According to DFT-r2SCAN, the lanthanum bismuth oxide La2BiO2 (I4/mmm) has an orbital-resolved DOS at E_F for La 5d (eV⁻¹ per La atom) of 0.063, an orbital-resolved DOS at E_F for La 4f (eV⁻¹ per La atom) of 0.020, an orbital-resolved DOS at E_F for Bi 6s (eV⁻¹ per Bi atom) of 0.011, an orbital-resolved DOS at E_F for Bi 6p (eV⁻¹ per Bi atom) of 0.54 and an orbital-resolved DOS at E_F for O 2p (eV⁻¹ per O atom) of 0.011. According to r2SCAN+U, ZnFeO(PO4) (Cc) has a m_h* along c of 0.86 m0, a hole effective mass along the b axis of 5.3 m0 and an effective hole mass m_h along the reciprocal axis a* of 7.8 m0. According to DFT-r2SCAN, La2MgIr4Ga3 intermetallic (P-4m2) has a 4s-projected electron count per Ga site in the occupied bands of 1.2, a band center ε_4s − E_F of occupied Ga states of -7.10 eV, a 4p-projected electron count per Ga site in the occupied bands of 2.2 and a band center ε_4p − E_F of occupied Ga states of -3.28 eV. According to r2SCAN+U, the strontium mercury nickel fluoride SrHgNiF6 (P-31c) has an effective density of states in the valence band at 300 K of 3.4e+21 cm^-3, a valence-band separation E_v1 − E_v2 within the VBM spin channel of 0.00 eV and an energy spacing ΔE between the α- and β-spin valence-band tops of 0.10 eV. At the r2SCAN+rVV10 level, C6H3KN8O9 (P-1) shows a computed energy gap of 2.2 eV. According to r2SCAN+rVV10, ordered Cs0.2Rb0.8I (R-3m) has a bulk modulus B of 12 GPa. At the DFT-r2SCAN level, the zirconium vanadium ruthenium boride ZrV2Ru5B2 (P4/mbm) shows a magnitude of C_Q(V) of 1.68 MHz, a maximum vanadium nuclear quadrupole resonance (NQR) frequency of 0.328 MHz, a B-site V_zz of 0.16 ×10²¹ V/m², an EFG asymmetry parameter η at the B site of 0.18, a magnitude of C_Q(B) of 0.157 MHz and a maximum boron nuclear quadrupole resonance (NQR) frequency of 0.079 MHz. According to DFT-r2SCAN, AcMg4In2 intermetallic (R-3m) has an avg. Bader vol. (Ac) of 30.8 Å3, an avg. Bader vol. (Mg) of 10.6 Å3 and an avg. Bader vol. (In) of 55.9 Å3.